Q: What does transition-state theory on ωB97M-V//r²SCAN+rVV10 give for (tert-butylimido)tris(dimethylamido)tantalum adsorbed on a full inhibitor layer of (dimethylamino)trimethylsilane (bound by SiMe3(NMe2) + H* → SiC3H9* + C2H7N; 0.7 per nm²) on methylated amorphous SiO₂ as a model for SiOCH, with 2.8 Si–CH₃ nm⁻² and 1.4 OH nm⁻² (1.45 nm² cell) (remark: not checked against measurements; one patch of a glass that a learned potential made; the slab may have a lower form; with estimated vibrations)?
A: The Arrhenius desorption activation energy of the intact molecule at 250 °C is 0.95 eV, the log10 of the rate coefficient for molecular desorption in s⁻¹ at 150 °C is 8.4, the log10 of the rate coefficient for molecular desorption in s⁻¹ at 250 °C is 10.6 and the log10 of the rate coefficient for molecular desorption in s⁻¹ at 350 °C is 12.0.

Q: What does transition-state theory on optB88-vdW//r²SCAN+rVV10 give for acetylacetone (enol) adsorbed on amorphous HfO₂ with 6.7 OH/nm² (1.19 nm² cell) (remark: not checked against measurements; one patch of a glass that a learned potential made)?
A: The Arrhenius desorption activation energy of the intact molecule at 250 °C is 1.33 eV, the log10 of the rate coefficient for molecular desorption in s⁻¹ at 150 °C is 2.2, the log10 of the rate coefficient for molecular desorption in s⁻¹ at 250 °C is 5.2, the log10 of the rate coefficient for molecular desorption in s⁻¹ at 350 °C is 7.3 and the log10 of the rate coefficient for molecular desorption in s⁻¹ at 450 °C is 8.7.

Task: estimate the transition-state theory on r²SCAN+rVV10 result for HfCl4 adsorbed on a full inhibitor layer of tris(dimethylamino)(methyl)silane (bound by SiMe(NMe2)3 → SiC5H15N2* + C2H6N*; 1.3 per nm²), less one molecule per cell, on clean tungsten (110) surface (1.48 nm² cell) (remark: not checked against measurements; with estimated vibrations).
Answer: Arrhenius desorption activation energy of the intact molecule at 250 °C 3.19 eV, log10 of the attempt frequency for molecular desorption in s⁻¹ at 250 °C 18.3, log10 of the rate coefficient for molecular desorption in s⁻¹ at 150 °C -19.6, log10 of the rate coefficient for molecular desorption in s⁻¹ at 250 °C -12.4 and log10 of the rate coefficient for molecular desorption in s⁻¹ at 350 °C -7.5

Q: What does transition-state theory on rev-vdW-DF2//r²SCAN+rVV10 give for butylphosphonic acid adsorbed on hydroxylated monoclinic ZrO2(-111), with 4.5 bridging OH per nm² (1.33 nm² cell) (remark: not checked against measurements; includes a rearrangement of the surface)?
A: The Arrhenius desorption activation energy of the intact molecule at 250 °C is 2.21 eV, the log10 of the rate coefficient for molecular desorption in s⁻¹ at 150 °C is -5.9, the log10 of the rate coefficient for molecular desorption in s⁻¹ at 250 °C is -0.9, the log10 of the rate coefficient for molecular desorption in s⁻¹ at 350 °C is 2.5 and the log10 of the rate coefficient for molecular desorption in s⁻¹ at 450 °C is 5.0.

Task: estimate the transition-state theory on r²SCAN+rVV10 result for tetrakis(tert-butoxo)hafnium adsorbed on bare C54-phase TiSi₂(001) (1.57 nm² cell) (remark: not checked against measurements; the slab has a lower form).
Answer: Arrhenius desorption activation energy of the intact molecule at 250 °C 3.49 eV, log10 of the attempt frequency for molecular desorption in s⁻¹ at 250 °C 24.5, log10 of the rate coefficient for molecular desorption in s⁻¹ at 150 °C -17.1, log10 of the rate coefficient for molecular desorption in s⁻¹ at 250 °C -9.1, log10 of the rate coefficient for molecular desorption in s⁻¹ at 350 °C -3.7 and log10 of the rate coefficient for molecular desorption in s⁻¹ at 450 °C 0.2

Q: What does transition-state theory on rev-vdW-DF2//r²SCAN+rVV10 give for methoxo(methyl)bis(methylcyclopentadienyl)hafnium adsorbed on a full inhibitor layer of (dimethylamino)trimethylsilane (bound by SiMe3(NMe2) → SiC5H14N* + ½ H2; 1.9 per nm²), less one molecule per cell, on clean ruthenium (0001) surface (1.57 nm² cell) (remark: not checked against measurements; with estimated vibrations)?
A: The Arrhenius desorption activation energy of the intact molecule at 250 °C is 1.21 eV, the log10 of the rate coefficient for molecular desorption in s⁻¹ at 150 °C is 6.9, the log10 of the rate coefficient for molecular desorption in s⁻¹ at 250 °C is 9.7 and the log10 of the rate coefficient for molecular desorption in s⁻¹ at 350 °C is 11.6.

Task: estimate the transition-state theory on rev-vdW-DF2//r²SCAN+rVV10 result for FC6H4NH2 adsorbed on clean molybdenum (110) surface (1.12 nm² cell) (remark: this method missed its lab check on desorption).
Answer: Arrhenius desorption activation energy of the intact molecule at 250 °C 3.00 eV, log10 of the rate coefficient for molecular desorption in s⁻¹ at 150 °C -16.5, log10 of the rate coefficient for molecular desorption in s⁻¹ at 250 °C -9.7, log10 of the rate coefficient for molecular desorption in s⁻¹ at 350 °C -5.0 and log10 of the rate coefficient for molecular desorption in s⁻¹ at 450 °C -1.7

Q: What does transition-state theory on rev-vdW-DF2//r²SCAN+rVV10 give for RuO4 adsorbed on a full inhibitor layer of HCOOH (bound by HCOOH → CHO2* + ½ H2; 5.6 per nm²), less one molecule per cell, on bare TiN(100) (1.78 nm² cell) (remark: not checked against measurements; with estimated vibrations)?
A: The Arrhenius desorption activation energy of the intact molecule at 250 °C is 3.76 eV, the log10 of the rate coefficient for molecular desorption in s⁻¹ at 150 °C is -27.0, the log10 of the rate coefficient for molecular desorption in s⁻¹ at 250 °C is -18.4 and the log10 of the rate coefficient for molecular desorption in s⁻¹ at 350 °C is -12.6.

Q: What does transition-state theory on r²SCAN+rVV10 give for TiCl4 adsorbed on amorphous TiO2 with 4.1 OH per nm² (1.46 nm² cell) (remark: not checked against measurements; one patch of a glass that a learned potential made; the adsorbed molecule has a nearly broken bond)?
A: The Arrhenius desorption activation energy of the intact molecule at 250 °C is 1.44 eV, the log10 of the attempt frequency for molecular desorption in s⁻¹ at 250 °C is 17.6, the log10 of the rate coefficient for molecular desorption in s⁻¹ at 150 °C is 0.4, the log10 of the rate coefficient for molecular desorption in s⁻¹ at 250 °C is 3.7, the log10 of the rate coefficient for molecular desorption in s⁻¹ at 350 °C is 6.0 and the log10 of the rate coefficient for molecular desorption in s⁻¹ at 450 °C is 7.5.

Q: What does transition-state theory on HSE06-D3(BJ)//r²SCAN+rVV10 give for (ethylcyclopentadienyl)(pyrrolyl)ruthenium adsorbed on a full inhibitor layer of acetic acid (bound by AcOH + NH2* → C2H3O2* + NH3; 4.3 per nm²) on amorphous Si₃N₄ surface with 4.3 NH₂ nm⁻² and 4.3 NH nm⁻² (1.16 nm² cell) (remark: not checked against measurements; one patch of a glass that a learned potential made; the slab has a lower form; with estimated vibrations)?
A: The Arrhenius desorption activation energy of the intact molecule at 250 °C is 0.79 eV, the log10 of the rate coefficient for molecular desorption in s⁻¹ at 150 °C is 8.5, the log10 of the rate coefficient for molecular desorption in s⁻¹ at 250 °C is 10.3 and the log10 of the rate coefficient for molecular desorption in s⁻¹ at 350 °C is 11.5.

Task: estimate the transition-state theory on r²SCAN+rVV10 result for H2 adsorbed on a full inhibitor layer of pivalic acid (bound by tBuCOOH → C5H9O2* + ½ H2; 3.4 per nm²) on bare Cu(111) (1.48 nm² cell) (remark: this method missed its lab check on layers' densities and losses).
Answer: Arrhenius desorption activation energy of the intact molecule at 250 °C 0.14 eV, log10 of the attempt frequency for molecular desorption in s⁻¹ at 250 °C 14.4, log10 of the rate coefficient for molecular desorption in s⁻¹ at 150 °C 12.6 and log10 of the rate coefficient for molecular desorption in s⁻¹ at 250 °C 13.0

Q: What does transition-state theory on r²SCAN+rVV10 give for Mo(CO)6 adsorbed on a full inhibitor layer of acetylacetone (enol) (bound by Hacac + OH* → C5H7O2* + H2O; 3.6 per nm²) on amorphous Al₂O₃ with 7.2 OH/nm² (1.11 nm² cell) (remark: not checked against measurements; one patch of a glass that a learned potential made; the slab has a lower form; with estimated vibrations)?
A: The Arrhenius desorption activation energy of the intact molecule at 250 °C is 0.37 eV, the log10 of the attempt frequency for molecular desorption in s⁻¹ at 250 °C is 16.4, the log10 of the rate coefficient for molecular desorption in s⁻¹ at 150 °C is 12.0 and the log10 of the rate coefficient for molecular desorption in s⁻¹ at 250 °C is 12.8.

Q: What does transition-state theory on optB88-vdW//r²SCAN+rVV10 give for (dimethylamino)trimethylsilane adsorbed on amorphous WO3 with 4.1 OH per nm² (a model of tungsten's native oxide) (1.46 nm² cell) (remark: not checked against measurements; one patch of a glass that a learned potential made)?
A: The Arrhenius desorption activation energy of the intact molecule at 250 °C is 0.85 eV, the log10 of the rate coefficient for molecular desorption in s⁻¹ at 150 °C is 9.4, the log10 of the rate coefficient for molecular desorption in s⁻¹ at 250 °C is 11.4 and the log10 of the rate coefficient for molecular desorption in s⁻¹ at 350 °C is 12.7.